r²SCAN + Boltzmann transport with electron-phonon scattering run on Hg2Rh (space group P4/mmm, #123) (remark: this method missed its lab check on Hall coefficients for a constant mean free path) finished: ordinary weak-field Hall coefficient at 295 K (negative if electron-like) (field along a) = -0.372 ×10⁻¹⁰ m³/C, ordinary weak-field Hall coefficient at 295 K (negative if electron-like) (field along c) = -0.363 ×10⁻¹⁰ m³/C, ordinary weak-field Hall coefficient at 295 K (negative if electron-like) (averaged over directions) = -0.369 ×10⁻¹⁰ m³/C, phonon-limited Hall mobility at 295 K (from the means over directions) = 7.5 cm²/(V s)
r²SCAN with spin–orbit coupling + Boltzmann transport with a constant mean free path run on RhHfGe (space group Pnma, #62), r2SCAN-optimized geometry with lattice parameters b < a < c (remark: the same calculation in r2SCAN missed its lab check) finished: ordinary weak-field Hall coefficient at 295 K (negative if electron-like) (field along a) = -0.908 ×10⁻¹⁰ m³/C, ordinary weak-field Hall coefficient at 295 K (negative if electron-like) (field along b) = 2.18 ×10⁻¹⁰ m³/C, ordinary weak-field Hall coefficient at 295 K (negative if electron-like) (field along c) = 1.18 ×10⁻¹⁰ m³/C, ordinary weak-field Hall coefficient at 295 K (negative if electron-like) (averaged over directions) = 0.818 ×10⁻¹⁰ m³/C
r²SCAN with spin–orbit coupling + Boltzmann transport with a constant mean free path run on Cd4Pt2Ba (space group P4_2/mnm, #136), r2SCAN lattice parameters and atomic positions (remark: the same calculation in r2SCAN missed its lab check) finished: ordinary weak-field Hall coefficient at 295 K (negative if electron-like) (field along a) = 1.01 ×10⁻¹⁰ m³/C, ordinary weak-field Hall coefficient at 295 K (negative if electron-like) (field along c) = 0.185 ×10⁻¹⁰ m³/C, ordinary weak-field Hall coefficient at 295 K (negative if electron-like) (averaged over directions) = 0.738 ×10⁻¹⁰ m³/C
r²SCAN + Boltzmann transport with a constant mean free path run on Sn6Zn3Ca2 (space group Cmcm, #63), r2SCAN-optimized geometry with lattice parameters c < a < b (remark: this method missed its lab check; the mean Hall coefficient's sign depends on the scattering that is assumed; the bands' parts of the mean Hall coefficient nearly cancel, so unequal scattering could change even its sign) finished: ordinary weak-field Hall coefficient at 295 K (negative if electron-like) (field along a) = 5.92 ×10⁻¹⁰ m³/C, ordinary weak-field Hall coefficient at 295 K (negative if electron-like) (field along b) = -9.83 ×10⁻¹⁰ m³/C, ordinary weak-field Hall coefficient at 295 K (negative if electron-like) (field along c) = 0.561 ×10⁻¹⁰ m³/C, ordinary weak-field Hall coefficient at 295 K (negative if electron-like) (averaged over directions) = -1.12 ×10⁻¹⁰ m³/C
r²SCAN with spin–orbit coupling + Boltzmann transport with a constant mean free path run on B2 TlCa, r2SCAN lattice parameters and atomic positions (remark: the same calculation in r2SCAN missed its lab check) finished: ordinary weak-field Hall coefficient at 295 K (negative if electron-like) = 0.146 ×10⁻¹⁰ m³/C
RPBE + Boltzmann transport with electron-phonon scattering run on GaCu2Ba (space group R-3m, #166) (remark: the same calculation in r2SCAN missed its lab check on Hall coefficients for a constant mean free path; so anisotropic that a polycrystal's value can lie far from the mean) finished: ordinary weak-field Hall coefficient at 295 K (negative if electron-like) (field along a) = 1.79 ×10⁻¹⁰ m³/C, ordinary weak-field Hall coefficient at 295 K (negative if electron-like) (field along c) = 0.933 ×10⁻¹⁰ m³/C, ordinary weak-field Hall coefficient at 295 K (negative if electron-like) (averaged over directions) = 1.51 ×10⁻¹⁰ m³/C, phonon-limited Hall mobility at 295 K (from the means over directions) = 5.5 cm²/(V s)
PBEsol + Boltzmann transport with a constant mean free path run on low-temperature triclinic IrTe2, r2SCAN-relaxed structure, a < b < c (remark: the same calculation in r2SCAN missed its lab check; without dispersion, so weakly bound layers or chains may lie too far apart; the mean Hall coefficient's sign depends on the scattering that is assumed; so anisotropic that a polycrystal's value can lie far from the mean) finished: ordinary weak-field Hall coefficient at 295 K (negative if electron-like) (averaged over directions) = 3.39 ×10⁻¹⁰ m³/C
HSE06 + Boltzmann transport with a constant mean free path run on NaBi (space group P4/mmm), r2SCAN structure (remark: the same calculation in r2SCAN missed its lab check; without dispersion, so weakly bound layers or chains may lie too far apart; the lattice has imaginary phonons at 295 K in one or more functionals; a component's sign depends on the scattering that is assumed; so anisotropic that a polycrystal's value can lie far from the mean) finished: ordinary weak-field Hall coefficient at 295 K (negative if electron-like) (field along a) = 2.67 ×10⁻¹⁰ m³/C, ordinary weak-field Hall coefficient at 295 K (negative if electron-like) (field along c) = 0.072 ×10⁻¹⁰ m³/C, ordinary weak-field Hall coefficient at 295 K (negative if electron-like) (averaged over directions) = 1.80 ×10⁻¹⁰ m³/C